Computed values

r²SCAN predicts that neutral Pt_i in BaPt2Al2 [P4/nmm] (30-atom cell, from the pure elements) has a formation energy of 0.30 eV.
r²SCAN predicts that MgZn3O4 [P21/m] has an enthalpy of formation of -1.89 eV/atom.
GGA-PBEsol predicts that the (100) surface of EuRh2Ge2 [I4/mmm] (4.1 Å film) has a spin polarisation in the vicinity of the Fermi level of 62.01 % and a largest single-site spin moment (m_max) of 6.758 Bohr magnetons.
GGA-PBEsol gives In3S4 [I41/amd] a density of electronic states g(E) within roughly 0.4 eV on either side of the Fermi level of 0.323 states/eV per atom.
HSE gives Pt8Pd [I4/mmm] a density of electronic states g(E) within roughly 0.2 eV on either side of the Fermi level of 1.374 states/eV per atom.
GGA-PBEsol predicts that neutral v_Zn in Sc4PdZnAl2 [R-3m] (32-atom cell) has a density of electronic states g(E) within roughly 0.4 eV on either side of the Fermi level of 0.754 states/eV per atom.
r2SCAN+rVV10 predicts that a two-dimensional crystal of CaMnCl6 [C2] (1 layer) has a total magnetic moment per atom of 0.38 μB/atom.
PET-MAD-S 1.6 (machine-learned potential) predicts that Cs_Ba in Ba2Nb5O9 [P4/mmm] (1 in 4) has an energy of substitution of 2.44 eV.
GGA-PBEsol gives Mg3RhCu2 [P4/mmm] (remark: without LO-TO splitting) a highest Γ-point phonon frequency of 323 cm-1.
r²SCAN gives neutral v_Al (4-fold site) in theta-Al2O3 (30-atom cell) a net μ_spin per cell of 3 Bohr magnetons and a largest single-site spin moment (m_max) of 0.714 Bohr magnetons.
HSE gives the (010) Na6CdGe2 surface [C2/m] (5.2 Å film) a calculated band gap Eg of 0.00 eV.
PET-OMat-S (machine-learned potential) gives L21 GdPd2In an enthalpy of formation of -0.78 eV/atom.